{"formula": "Mo₃S₂Se₃Te", "sg": "P1, no. 1", "xc": "rVV10", "bulk modulus [GPa]": 36}
{"formula": "PdPtBr₆ (palladium platinum bromide)", "sg": "R3̄, no. 148", "xc": "SOGGA", "bulk modulus [GPa]": 41}
{"formula": "SrMgIn₄Pd₂ intermetallic", "sg": "Immm, no. 71", "xc": "SevenNet-0 (machine-learned potential)", "bulk modulus [GPa]": 55}
{"formula": "SrAuSi (strontium gold silicide)", "sg": "P6̄m2, no. 187", "xc": "HSE06 hybrid DFT", "bulk modulus [GPa]": 65}
{"formula": "HfIrCoAl intermetallic", "sg": "F4̄3m, no. 216", "xc": "HSE06 hybrid DFT", "bulk modulus [GPa]": 189}
{"formula": "GePbCSn", "sg": "P-4m2", "xc": "DFT (PBEsol)", "bulk modulus [GPa]": 67}
{"formula": "AuBaIO₂Sr", "sg": "C2/m, no. 12", "xc": "DFT (PBEsol)", "bulk modulus [GPa]": 45}
{"formula": "KPbTlBr₆ (potassium lead thallium bromide)", "sg": "P312, no. 149", "xc": "HSE06 hybrid DFT", "bulk modulus [GPa]": 11}
{"formula": "Hf₅NbPd₂ intermetallic", "sg": "I4/mmm, no. 139", "xc": "DFT (PBEsol)", "bulk modulus [GPa]": 144}
{"formula": "BrS₄Sb₂Sc", "sg": "C2/m, no. 12", "xc": "BEEF-vdW", "bulk modulus [GPa]": 26}
{"formula": "AgAlBrCl₃", "sg": "P1, no. 1", "xc": "DFT (PBEsol)", "bulk modulus [GPa]": 6}
{"formula": "PbAs2Te4", "sg": "R-3m", "xc": "optB88-vdW", "bulk modulus [GPa]": 36}